Simulation summary

transition-state theory on ωB97M-V//PBE0-D3(BJ) predicts that the gas-phase reaction SiHCl3 + NH3 → SiHCl2(NH2) + HCl (remark: not checked against measurements; the barrier from the reactants' complex may be much higher) has a log10 of the rate per molecule in s⁻¹ under 100 Pa of the co-reactant (200 °C) of -3.5, a log10 of the rate per molecule in s⁻¹ under 100 Pa of the co-reactant (300 °C) of -2.4 and a log10 of the rate per molecule in s⁻¹ under 100 Pa of the co-reactant (400 °C) of -1.6. rev-vdW-DF2 predicts that the Ru(0001)/double-layer graphene coincidence interface containing Cu (1 solute per 0.82 nm², 13:16 surface-cell coincidence, twist 13.9°, graphene strain -1% and -1%) (remark: the same calculation in r2SCAN missed its lab check; an idealized interface, with no sites tried inside the graphene) has a Rice-Wang change in the work of separation per solute atom (negative if embrittling) (solute on the Ru fracture surface) of -0.01 eV. r2SCAN on r2SCAN+rVV10 geometries predicts that reacted SiMe3F (split into C2H6FSi (on Ru) and CH3 (on Ru)) on bare Ru(0001) (coverage 0.99 per nm²) (remark: other products may be lower) has a work function with the adsorbate of 4.33 eV. optB88-vdW//rev-vdW-DF2 predicts that the dissociation of adsorbed SiClCH₃ into adsorbed CH₃ and SiCl on the Si-terminated NiSi₂(111) surface (remark: the same calculation in rev-vdW-DF2 missed its lab check) has an activation barrier from the adsorbed reactant of 1.37 eV. harmonic transition-state theory on r2SCAN+rVV10//rev-vdW-DF2 predicts that the surface reaction RuF₅(ads) + SiCl₃(ads) → RuF₄(ads) + SiCl₃F(ads) on the Ru/Si-terminated (110) surface of CsCl-type RuSi (remark: the same calculation in rev-vdW-DF2 missed its lab check on barriers; only an estimate, as no saddle converged; further bonds break past the saddle) has a log10 of the forward rate constant in s⁻¹ (200 °C, per site at unit coverages) of -2.2, a log10 of the forward rate constant in s⁻¹ (300 °C, per site at unit coverages) of -0.1, a log10 of the forward rate constant in s⁻¹ (400 °C, per site at unit coverages) of 1.4 and a log10 of the backward rate constant in s⁻¹ (300 °C, per site at unit coverages) of 4.7. transition-state theory on PBE0-D3(BJ) gives the gas-phase reaction SiHCl3 + HF → SiFCl3 + H2 (remark: not checked against measurements; the barrier from the reactants' complex may be much higher) a log10 of the rate per molecule in s⁻¹ under 100 Pa of the co-reactant (200 °C) of -11.8, a log10 of the rate per molecule in s⁻¹ under 100 Pa of the co-reactant (300 °C) of -9.2 and a log10 of the rate per molecule in s⁻¹ under 100 Pa of the co-reactant (400 °C) of -7.3. LAK on r2SCAN geometries predicts that an In atom (neighbours O at 2.09, 2.17, 2.25, 2.26 and 2.50 Å; nearest metal Zn at 3.22 Å; 2.15 Å from the defect) with the most spin in its sphere at an O vacancy holding one H (charge 0; as H on metal; the missing O was bonded to 2 In, 1 Ga and 1 Zn; nearest metals In at 1.9 Å, In at 2.1 Å, Zn at 2.2 Å, Ga at 3.3 Å and Ga at 3.4 Å) in am-InGaZnO<sub>4</sub> (remark: a learned potential made the glass; it may ionize in a larger cell; this form is never the stable one in HSE06) has a net s spin on the atom (in its PAW sphere) of 0.125 electrons, a net p spin on the atom (in its PAW sphere) of 0.083 electrons and a net d spin on the atom (in its PAW sphere) of 0.002 electrons. transition-state theory on rev-vdW-DF2//r2SCAN+rVV10 gives the reaction O-H* + Ru(tmm)(CO)3 → O-Ru(CO)3(tmm·H)* (Ru(tmm)(CO)3 = tricarbonyl(trimethylenemethane)ruthenium) at a full inhibitor layer of (dimethylamino)trimethylsilane (bound by SiMe3(NMe2) + H* → SiC3H9* + C2H7N; 2.8 per nm²) on Cu2O(100) with 5.6 bridging OH per nm² (a model of copper's native oxide) (1.43 nm² cell, gas at 10 Pa) (remark: not checked against measurements; from a constrained structure, not a true saddle; the final products' energy is unknown; with estimated vibrations) a log10 of the net rate per site in s⁻¹, ignoring competing reactions (150 °C) of -46.1, a log10 of the net rate per site in s⁻¹, ignoring competing reactions (250 °C) of -37.5 and a log10 of the net rate per site in s⁻¹, ignoring competing reactions (350 °C) of -31.6. transition-state theory on r2SCAN+rVV10 predicts that a Cu adatom on bare InAs(110) (remark: this method missed its lab check on barriers; the adatom is metastable, as it's lower once it enters or rearranges the surface; a lower route may have been missed; the prefactor is assumed, and may be tenfold off) has a rate per path of hopping in the easiest direction (25 °C) of 1.9e+06 s⁻¹, a rate per path of hopping in the easiest direction (100 °C) of 3e+07 s⁻¹, a rate per path of hopping in the easiest direction (250 °C) of 7e+08 s⁻¹ and a rate per path of hopping in the easiest direction (400 °C) of 4e+09 s⁻¹. DFT-PBEsol gives vanadium interstitial migration in aluminum nitride (AlN) (path: the lowest for long-range travel within one plane, charge +2) (remark: depends on the cell's size; a rival form or path lies close; not checked against measurements) a migration volume (positive if pressure raises the barrier) of 5.3 Å³. RPBE//rev-vdW-DF2 predicts that the reaction Al(CH3)* → Al* + CH3* on Al/Sc-terminated Al3Sc(111) precovered with 9.5 C per nm² (in-plane cell area 1.16 nm²) (remark: the layer has a lower arrangement that the search missed; the barrier may be far too high, as the path may not begin at the reactant's lowest pose; the surface itself rearranges; may include a further rebuilding of the surface; the top lies below the separated reactants or products) has an energy of the transition state less that on the clean surface, both relative to the gas of -1.23 eV. r2SCAN+rVV10 gives the reaction Zr-O + NH3 → Zr-NH2 + H-O of one molecule with one Zr-O bond in ZrO<sub>2</sub> in non-crystalline form (one typical bond, r = 2.02 Å, θ(Zr–O–Zr) = 107°/145° to it, nearest neighbors of attacked Zr: 7 O, of leaving O: 3 Zr) (remark: a learned potential made the glass; other bonds change too; the attacked bond doesn't fully break) a zero-point correction to the reaction energy (from the free gas and the empty glass) of 0.16 eV. ωB97X-D3(BJ) predicts that gaseous TiCp2Me⁻ (triplet, anion of: bis(cyclopentadienyl)(methyl)titanium) has a Hirshfeld charge on the Ti atom of 0.17 e, a least positive Hirshfeld charge on one cyclopentadienyl ligand of -0.39 e, a most positive Hirshfeld charge on one cyclopentadienyl ligand of -0.38 e, a Hirshfeld charge on the methyl ligand of -0.40 e, a Hirshfeld spin population on the Ti atom of 1.56 and a lowest Hirshfeld spin population on one cyclopentadienyl ligand of 0.20. r2SCAN-D4/SMD//B3LYP-D4 with no outer waters predicts that the aqueous complexation reaction [Ni(NH<sub>2</sub>OH)<sub>2</sub>(H<sub>2</sub>O)<sub>4</sub>]2+ + NH<sub>2</sub>OH = [Ni(NH<sub>2</sub>OH)<sub>3</sub>(H<sub>2</sub>O)<sub>3</sub>]2+ + H<sub>2</sub>O (ligand, in any protonation state: hydroxylamine) (remark: the same calculation in ωB97M-V/SMD missed its lab check; the method's mean absolute error on like measurements is 8.8 log units) has a log10 of the binding constant at 25 °C of 3.2. ωB97M-V//PBE0-D3(BJ) predicts that the gas-phase reaction AsMe2Ph → AsMe2 + Ph (remark: not checked against measurements) has a bond dissociation enthalpy at 298 K of 314.9 kJ/mol, a Gibbs energy of reaction at 298 K and 1 bar of 260 kJ/mol, a Gibbs energy of reaction at 500 K and 1 bar of 222 kJ/mol and a Gibbs energy of reaction at 700 K and 1 bar of 185 kJ/mol. r2SCAN+rVV10//rev-vdW-DF2 predicts that AlF<sub>3</sub>(ads) → AlF<sub>2</sub>(ads) + F(ads) on RhAl(110) with mixed Al/Rh termination (remark: the same calculation in rev-vdW-DF2 missed its lab check) has an activation barrier from the adsorbed reactant of 0.72 eV and an energy of the transition state relative to the gas-phase reactant of -1.57 eV. HSE06 on r2SCAN+rVV10 geometries gives ZB Al<sub>0.75</sub>Sc<sub>0.25</sub>N containing 50% gallium (cation basis) (cell and ions relaxed to zero stress, single Ga<sub>24</sub>Sc<sub>12</sub>Al<sub>12</sub>N<sub>48</sub> SQS cell) (remark: this method missed its lab check) a computed band gap (counting any defect levels) of 4.13 eV. DFT-r2SCAN predicts that a Ga atom (with a share of the trapped electrons; neighbours O at 1.90, 1.90 and 1.91 Å; nearest metal In at 2.68 Å; 1.75 Å from the defect) at an O vacancy holding one H (charge -1; as H on metal; the missing O was bonded to 1 In and 2 Ga; nearest metals In at 1.6 Å, Ga at 1.7 Å, Ga at 2.0 Å, Zn at 3.4 Å and In at 3.8 Å) in non-crystalline In–Ga–Zn oxide with [In]:[Ga]:[Zn] = 1:2:1 (remark: such values missed their lab check; a learned potential made the glass; metals trap two of the electrons, and in HSE06 such forms are almost never as stable as charge +1; the sign means little, as η is near 1) has a quadrupole coupling C_Q of ⁷¹Ga of 9.2 MHz and a field-gradient asymmetry η of 0.77. HSE06 (relaxed in HSE06) gives O-vacancy defect in a-In-Ga-Zn-O of metal composition In:Ga:Zn = 3:1:1 (atomic) (N = 168 atoms, sample 1) (remark: a learned potential made the glass; not checked against measurements) a long-range migration barrier from the deepest site (charge +2) of 1.54 eV. DD-PBE0 on r2SCAN geometries predicts that one excess Mg atom in hydrogenated a-SiCN at 39 at.% H (q = 0, mean over supercells) (remark: not checked against measurements; the glass is a bond-switching model; a lower path may be missing) has a barrier to migrate 10 Å from its lowest site of 2.83 eV. r2SCAN+rVV10//rev-vdW-DF2 predicts that an adlayer of C6H6 on Mo(111) (1.55 nm² cell) (remark: not checked against measurements; a forced packing, past saturation) has a mean adsorption energy per adsorbate (negative if bound) (3.2 per nm²) of -1.33 eV. DFT-PBEsol gives the band of the bend of NH bonded to two Si (the higher in wavenumber of 2 such; 2 modes per cell) at the reacting site before the step N-H* + MoF6 → N-MoF5* + HF on β-Si<sub>3</sub>N<sub>4</sub>(0001) functionalized with NH<sub>2</sub> at 6.0/nm² and NH at 6.0/nm² (in-plane cell area of 1.5 nm²) (remark: not checked against measurements) an infrared intensity (per cell, field normal to the surface) of 18 km/mol. DD-PBE0 predicts that an O vacancy in amorphous In-Ga-Zn oxide (In:Ga:Zn = 1:3:2) (168-atom sample no. 6) (remark: a learned potential made the glass; not checked against measurements) has a transition level below conduction band (+2/0, between each charge's most stable site) of 0.56 eV. DFT-r2SCAN gives an O vacancy near the interface of amorphous Al2O3 on bixbyite In2O3(001) (7.3 Å into the bixbyite In2O3 from interface 1, at a site bonded to 4 In) (remark: one site in one model; one charge is only metastable; the same calculation in HSE06 missed its lab check) a transition level above valence band of bixbyite In2O3 (+1/0) of 1.94 eV. harmonic transition-state theory on optB88-vdW//rev-vdW-DF2 gives the reaction of adsorbed HCl with adsorbed O to give adsorbed OH and adsorbed Cl on the (110) surface of CoAl terminated by both Al and Co (remark: the same calculation in rev-vdW-DF2 missed its lab check on barriers) a log10 of the forward rate constant in s⁻¹ (200 °C, per site at unit coverages) of 11.6, a log10 of the forward rate constant in s⁻¹ (300 °C, per site at unit coverages) of 11.6, a log10 of the forward rate constant in s⁻¹ (400 °C, per site at unit coverages) of 11.7 and a log10 of the backward rate constant in s⁻¹ (300 °C, per site at unit coverages) of 3.1. scalar-relativistic r2SCAN predicts that a neutral Cs atom interacting with a neutral Hf atom in vacuum (zero of energy at infinitely separated atoms, lowest electronic state obtained) (remark: not checked against measurements; lacks spin-orbit coupling, which matters here) has an interaction energy (1.2 Å apart) of 137.7 eV, an interaction energy (1.3 Å apart) of 94.50 eV, an interaction energy (1.4 Å apart) of 64.83 eV, an interaction energy (1.5 Å apart) of 44.81 eV, an interaction energy (1.6 Å apart) of 31.13 eV and an interaction energy (1.8 Å apart) of 14.73 eV. CCSD(T)//ωB97X-D3(BJ) gives the gas-phase oxidative addition PtCl2(CO) + HCl → PtHCl3(CO) (remark: the same calculation in ωB97M-V missed its lab check on activation energies; its basis overbinds saddles with such heavy atoms, so the barrier is probably too low) an activation enthalpy at 298 K (from separated reactants, singlet path) of 5.7 kJ/mol. r2SCAN on r2SCAN+rVV10 geometries predicts that an Al atom (bonded to 3 Cl, and to O of the surface) of intact adsorbed AlCl3 on (101) face of alpha-cristobalite SiO<sub>2</sub> carrying 4.9 hydroxyls per square nanometre as single silanols (θ = 0.61 nm⁻²) has a Bader charge of Al (ground state) of 2.41 e, a Bader charge of Al (with the core hole, counting its charge) of 2.65 e and an adsorbate's gain of Bader electrons with the core hole (which overstates the charge transfer) of 0.13. rev-vdW-DF2//r2SCAN+rVV10 gives the reaction Ru(EtCp)2 → C14H17Ru* + H* (by C-H scission; Ru(EtCp)2 = bis(ethylcyclopentadienyl)ruthenium) at a full inhibitor layer of methanesulfonic acid (bound by MeSO3H → CH3SO3* + ½ H2; 5.4 per nm²), less one molecule per cell, on clean (111) surface of copper (A = 1.48 nm² per cell) (remark: not checked against measurements; the inhibitors move aside, over an unknown barrier; the reference layer relaxed to a lower form) a transition-state energy (relative to the separated reactants) of 1.19 eV, an activation barrier (from the adsorbed state) of 1.91 eV, a shift of the transition-state energy by the inhibitor (inhibited less uninhibited surface, each at its best site) of 0.85 eV and a reaction energy (from the separated reactants to the adsorbed products) of 0.69 eV. r2SCAN on r2SCAN+rVV10 geometries gives a Cl atom (bonded to Ti, and to Ru of the surface; one of 4 alike) of intact adsorbed TiCl4 on clean (110) surface of RuAl (θ = 1.00 nm⁻²) (remark: partly dissociated, with a bond stretched by over 18%; at best metastable, as a reacted form is lower) a Bader charge of Cl (ground state) of -0.60 e, a Bader charge of Cl (with the core hole, counting its charge) of -0.03 e, an adsorbate's gain of Bader electrons with the core hole (which overstates the charge transfer) of 0.59 and a range of the initial-state Cl 2p3/2 shifts over the like atoms (highest less lowest) of 0.30 eV. dielectric-dependent range-separated hybrid r2SCAN gives N-site CH<sub>3</sub> substitutional in a freestanding hexagonal BN sheet (remark: the same atoms are lower as another defect; one charge is never the lowest in HSE06 (negative U); the conduction band edge is a weakly bound state; such values missed their lab check) a transition level below conduction band (+1/0) of 7.43 eV and a transition level below conduction band (0/-1) of -0.01 eV. DFT-r2SCAN predicts that tungsten (W) [Im-3m] (stretched along [110], otherwise unconstrained) has a transverse strain (perpendicular to the load and to [001], at 15% tensile strain) of -3.4 %, a transverse strain (perpendicular to the load and to [001], at 17.5% tensile strain) of -3.5 % and a transverse strain (perpendicular to the load and to [001], at 20% tensile strain) of -3.6 %.